Q: What does r2SCAN with HSE06 band edges give for Mn_Ti in orthorhombic perovskite BaTiO₃ (remark: By its imaginary polar vibration the perfect crystal would distort at 0 K, and these numbers are for the undistorted form)?
A: The transition level above valence band (+1/0) is 0.82 eV, the transition level below conduction band (+1/0) is 2.92 eV, the transition level above valence band (0/-1) is 2.37 eV, the transition level below conduction band (0/-1) is 1.38 eV, the transition level above valence band (-1/-2) is 2.60 eV and the transition level below conduction band (-1/-2) is 1.14 eV.

Task: estimate the DD-RSH-CAM result for Sb_Sn in MgSn₂O₃ (Pnma) (Wyckoff 4c, x = 0.36, y = 0.25, z = 0.83) (remark: further charges may be stable).
Answer: transition level above valence band (+1/-1) 1.56 eV, transition level below conduction band (+1/-1) 0.33 eV, transition level above valence band (-1/-3) 1.67 eV and transition level below conduction band (-1/-3) 0.21 eV